W2Pt4Ni3 (space group No. 12), -2.4% axial strain in the [100] direction; r2SCAN; volume per atom 14 A^3/atom